Calculated properties

With HSE06, we obtain for the (101) surface of Ba3Sr4 (space group I4/mmm) (14.2 Å film) (remark: doubtful: it includes the strain energy of another functional's geometry) a surface energy σ of 0.33 J m⁻². Calculations on a (11-20)-oriented surface of YLuO3 (space group No. 161) (thickness t = 11.4 Å) with MS-PBEl yield a computed min. direct gap of 3.628 eV. Calculations on La2CuPd5Ni4 (space group No. 65) with MACE-MPA-0 (machine-learned potential) yield a Debye temperature ΘD from the average sound velocity of 301.7 K. Calculations on Ca6Mg5Al (space group Immm) with r²SCAN yield a V/N of 30.2 Å³/atom. With r2SCAN+SOC, we obtain for Si substituting for Ga (site 1 of 3) in In3Ga3P5As (space group Pm) (1 in 6) (remark: doubtful) a ΔE_sub of 1.55 eV. Calculations on a (010)-oriented surface of VNiGe (space group No. 11) (thickness t = 6.1 Å) with HSEsol+SOC yield a workfunction of 4.76 eV. With r²SCAN, we obtain for P_Ge (site 14 of 14) in SnGe7 (space group No. 6) (3.57% P doping) a unit-cell parameter a of 7.106 angstrom, a length of lattice vector b of 4.092 angstrom, a cell length c of 13.37 angstrom, a mean dopant–neighbour distance over the 4 closest atoms of 2.483 angstrom and a relative change in mean atomic volume of -0.047 %. Calculations on V_Te^× (next to 2 La and 4 Sr) in SrLa4Te5 (space group No. 139) (30 atoms per supercell, pure elements as reference) with PET-OMat-S (machine-learned potential) yield a defect formation energy of 3.93 eV. Calculations on HfTiCrSi2 (space group No. 65) with PBEsol yield a density of states within about 0.4 eV of the Fermi energy of 0.586 states/eV per atom, a Voigt–Reuss–Hill shear modulus of 86.22 GPa, a modulus of elasticity (Hill average) of 222.1 GPa, a highest Γ-point phonon frequency of the simulation cell of 508.0 cm^-1, a ν_VRH of 0.288 and a polycrystalline longitudinal elastic wave velocity vl of 6.204 km s⁻¹. With optB88-vdW, we obtain for LaFeAl2O6 (space group No. 146) (remark: not the ground state; doubtful: it includes the strain energy of another functional's geometry) a formation energy from the elements of -2.96 eV atom⁻¹. Calculations on a (100)-oriented surface of CoSi (space group No. 62) (thickness t = 5.3 Å) with rMS-RPBEl yield a computed VBM–CBM gap of 0.00 eV. Calculations on a (11-20)-oriented surface of CoNi2Zn (space group No. 166) (thickness t = 6.3 Å) with r²SCAN yield a net magnetic moment μ of 0.76 μB per atom. Calculations on Pd2Ni (space group No. 139) with PBEsol+DMFT yield a largest screened d-shell local moment in the paramagnetic phase of 0.739 μ_B and a largest unscreened (instantaneous) d-shell local moment of 1.069 μ_B. Calculations on the (001) surface of La2NiAu2 (space group C2/m) (10.5 Å film) with WC yield a workfunction of 2.42 eV. With BLYP, we obtain for Mn_Ru in Ba2LaRuO6 (space group No. 2) (1 out of 4) (remark: not the ground state; doubtful: it includes the strain energy of another functional's geometry) a ΔE_sub of -1.34 eV. Calculations on Ca_Al^× in CaPt2AlGe (space group No. 129) (supercell of 30 atoms) with r²SCAN yield a density of states within about 0.4 eV of the Fermi energy of 0.489 states/eV per atom.